We ran HSE06@PBE on the (010) face of HfZrO₄ (hafnium zirconate) (space group P2₁/m, No. 11) (7.2 Å film) and found that its electron affinity (EA) is 1.64 eV.
We ran PBE on the (110) surface of cristobalite-like GeSe2 (space group I-42d) (10.2 Å film) and found that its electron affinity (EA) is 4.50 eV.
Experiment gives SiO2 (amorphous) an electron affinity of 0.9 eV (300 K, approximate). When the (100) face of SiO₂ (silicon(IV) oxide) (space group I4₁/amd, No. 141) (5.3 Å film) is calculated with PBEsol, the electron affinity (EA) is 2.97 eV.
When the (100) face of Li₂CaGeO₄ (lithium calcium germanate) (space group I4̄2m, No. 121) (5.1 Å film) is calculated with PBEsol, the electron affinity (EA) is 3.46 eV.
Experimentally, AlAs (F-43m) has an electron affinity of 3.56 eV. We ran HSE06@PBE on the (110) face of zinc-blende aluminium arsenide (space group F4̄3m, No. 216) (14.1 Å film) and found that its electron affinity (EA) is 4.28 eV.
When an ultrathin sheet of Sn₃S₂Se₄ (space group C2/m, No. 12) (1 layer) is calculated with PBE, the electron affinity (EA) is 5.01 eV.
We ran PW91 on an ultrathin sheet of GaTe (gallium monotelluride) and found that its electron affinity (EA) is 3.58 eV.
When an ultrathin sheet of PbSnS₂ (space group Amm2, No. 38) (3 layers) is calculated with r2SCAN+rVV10 (remark: doubtful), the electron affinity (EA) is 2.50 eV.